When Co2MnGe (P4/mmm) is calculated with r2SCAN, the bulk elastic modulus is 208 GPa.

We ran r2SCAN on Gd$_{4}$Mg$_{3}$Rh$_{2}$ (P2/m) and found that its total magnetic moment per atom is 0.00 μ_B/atom.